## K₃PbNp₃S₈ (space group R3̄m), recoil-free γ-ray resonance absorption by neptunium-237
r²SCAN+rVV10 results
isomer shift against NpAl2 (Np): 5 mm/s

## ScHf₂Si₂ (space group P4/mbm)
DFT (r2SCAN) results
plasma frequency: 2.78 eV
rms Fermi velocity: 2.90 ×10⁵ m/s
resistivity times mean free path: 19.8 ×10⁻¹⁶ Ω m²
lowest plasma frequency: 2.68 eV
highest plasma frequency: 2.96 eV
resistivity times mean free path along best axis: 17.4 ×10⁻¹⁶ Ω m²

## Ca₃AlTi₂Si₃O₁₄F (space group P1̄)
DFT (r2SCAN) results
distance to the next valence band: 0.01 eV

## Ba₂Rh₃PtSb₄ (space group P4̄m2)
DFT (r2SCAN) results
mean Bader charge (Ba): 1.28 e
mean Bader charge (Rh): -0.70 e
mean Bader charge (Pt): -0.89 e
mean Bader charge (Sb): 0.11 e

## Fe₃TiSn₂(PO₄)₆ (space group R3)
r²SCAN+U results
magnetic moment: 0.00 μB per atom

## Ca₅Au₆In (space group Immm)
DFT (r2SCAN) results
states at Fermi level with spin-orbit coupling: 0.43 per eV per atom

## Sr₂B₂S₅ (space group P1)
r²SCAN+rVV10 results
bulk modulus: 27 GPa

## BSeF (space group C2/m)
r²SCAN + SOC results
valence spin splitting: 0.00 meV
valence spin splitting coefficient α: 0.00 eV Å
conduction spin splitting: 0.00 meV
conduction spin splitting coefficient α: 0.00 eV Å